{"formula": "GaBAs2", "sg": "#115", "case": "+2.4% biaxial strain in the (001) plane", "xc": "DFT-PBE", "E(ε) − E(0) [meV atom⁻¹]": 10.75, "half-trace of the in-plane stress tensor (compression negative) [GPa]": 3.652}
{"formula": "beta-LiAg", "sg": "#221", "xc": "DFT-PBEsol", "remark": "doubtful", "mean Fermi velocity ⟨vF⟩ [10⁵ m/s]": 8.735}